Compound, Symmetry, System, Method, Remark, Result, observed
Hf4RhCu, P4/mmm, "(110) surface, 9.0 Å film", DFT-PBEsol, -, γ_surf 2.01 J/m2, -
AsGaIn4Sb4(010) surface, Imm2, 9.0 Å slab, DFT-HSE06, -, calculated VBM–CBM gap 1.06 eV, -
CoNi4 intermetallic, I4/m, "(001) surface plane, 6.9 Å slab", r²SCAN+rVV10, -, work function 4.87 eV, -
Pd3Sn intermetallic, I4/mmm, "(100) surface plane, 4.1 Å slab", SevenNet-l3i5 (machine-learned potential), -, γ_surf 1.17 J/m2, -
CaYSc2Se4 (calcium yttrium scandium selenide), P2/m, "neutral interstitial Y, periodic cell with 32 atoms", DFT (LDA), -, electronic density of states near the Fermi level (within about 0.4 eV) 0.550 states/eV per atom, -
MnCo5, P4/mmm, "(110) surface, 5.2 Å film", DFT-HSE06, -, calculated VBM–CBM gap 0.00 eV, -
NiBiO4 (nickel bismuth oxide), I41md, -, DFT-PBEsol, -, calculated VBM–CBM gap 0.00 eV, -
IO6PbSc, P312, "neutral H interstitial, 27 atoms per supercell, pure elements as reference", MACE-MPA-0 (machine-learned potential), -, E_form -0.77 eV, -
Ca2PbSnO6 (calcium lead tin oxide), P21/c, "(010) surface plane, 11.6 Å slab", SCAN+rVV10, -, electron affinity (EA) 5.12 eV, -
Sc2RuSn intermetallic, -, "(110)-cut slab, ≈9-Å-thick layer with the outermost Ru substituted by Ni, indices in the ordered crystal's lattice basis", DFT-HSE06, -, electronic density of states near the Fermi level (within about 0.2 eV) 0.600 states/eV per atom, -
ZnAs2, P21/c, "Sb substituting for Zn (site 2 of 2), 1 in 8", DFT-HSE06, doubtful: it includes the strain energy of another functional's geometry, substitution energy 2.39 eV, -
BaPdSSe, P21/m, -, optPBE-vdW, doubtful: the gap is so narrow that the bands may be inverted, hole conductivity effective mass (directional harmonic mean) 1.591 m0, -
Fe5GaSn2 intermetallic, Cmmm, -, BEEF-vdW, doubtful: it includes the strain energy of another functional's geometry, excess enthalpy over a mechanical mixture of Cmmm Fe5Ga3 and Cmmm Fe5Sn3 8.004 meV per atom, -
ZrTaW2C4, P21/m, "(100) surface, 11.9 Å film", r²SCAN+SOC, -, work function 4.82 eV, -
RbKAgP, P21/m, "neutral K-on-Rb antisite, 32-atom cell", DFT-HSE06, -, calculated largest energy gap near the Fermi level 1.805 eV; calculated highest occupied to lowest unoccupied eigenvalue gap 1.805 eV, -
ceria (CeO2), Fm-3m, "(111) surface plane, 6.2 Å slab", optB88-vdW, -, electron affinity (EA) 5.31 eV, CeO2 (Fm-3m): electron affinity 4 eV (from conduction band minimum versus vacuum)
As6Ga3In4P, P1, "neutral missing Ga atom (site 3 of 3), 28 atoms per supercell, pure elements as reference", DFT-PBEsol, -, E_form 3.20 eV, -
NiCu6Zn, P4/mmm, "neutral H interstitial, 32-atom cell", DFT-r2SCAN, -, electronic density of states near the Fermi level (within about 0.4 eV) 0.328 states/eV per atom, -
AgAl5, P-3m1, "(10-10) surface, 5.0 Å film", DFT-r2SCAN, -, work function 4.22 eV, -
Al6C3N2, R-3m, "substitutional Si impurity at the Al site (next to 1 C and 3 N), site fraction 1/24", DFT-r2SCAN, -, lattice parameter a 3.252 angstrom; unit-cell edge length c 40.03 angstrom; average distance from the dopant site to its 4 nearest neighbors 1.859 angstrom; relative variation of the volume per atom -0.836 %, -
Hf6PdGa2 intermetallic, P-62m, "(10-10) surface plane, 13.5 Å slab", DFT (LDA), -, electronic density of states near the Fermi level (within about 0.2 eV) 1.152 states/eV per atom, -
Ti7Ni3 intermetallic, P63mc, "(10-10) surface plane, 13.5 Å slab", DFT-HSE06, -, calculated VBM–CBM gap 0.00 eV, -
CdHgMgS4Zn, I-4, -, DFT-HSE06, -, electron effective mass 0.19 m0, -
AlCu2GaIr2Zr2, P-4m2, -, OFR2, doubtful: it includes the strain energy of another functional's geometry, excess enthalpy over a mechanical mixture of F-43m ZrIrCuAl and F-43m ZrIrCuGa -1.080 meV per atom, -
YIrGa intermetallic, Pnma, "(001) surface plane, 7.7 Å slab", r²SCAN+SOC, -, work function 2.89 eV, -
C2N3Ti3Zr2, C2/m, -, DFT-r2SCAN, -, cell volume per atom 10.9 Å^3/atom, -
SrTe2, I4/mcm, "(100) surface, 3.5 Å film", DFT-HSE06, -, calculated VBM–CBM gap 1.58 eV, -
ScZrSnC, P-6m2, "(11-20) surface, 6.7 Å film", r²SCAN+D3(BJ)-ATM, -, electronic density of states near the Fermi level (within about 0.2 eV) 0.592 states/eV per atom, -
CHf2Tl MAX phase, -, "substitutional S impurity at the C site, x_S = 25%", DFT-HSE06, -, electronic density of states near the Fermi level (within about 0.4 eV) 0.272 states/eV per atom, -
La4CoBi2 intermetallic, I4/mmm, "(100) surface plane, 5.0 Å slab", SOGGA, -, electronic density of states near the Fermi level (within about 0.2 eV) 1.051 states/eV per atom, -
RuCu4Al10 intermetallic, I4/mmm, "substitutional Ge impurity at the Al site (site 1 of 3), site fraction 1/20", r²SCAN+SOC, doubtful: it includes the strain energy of another functional's geometry, substitution energy 0.40 eV, -
HfPt4Ni3 intermetallic, C2/m, "substitutional Fe impurity at the Ni site (next to 4 Ni and 8 Pt), site fraction 1/12", DFT-r2SCAN, -, electronic density of states near the Fermi level (within about 0.4 eV) 0.707 states/eV per atom; degree of spin polarisation around E_F -41.56 %; net spin magnetization integrated over the cell 13.73 Bohr magnetons; maximum local spin moment 3.466 Bohr magnetons, -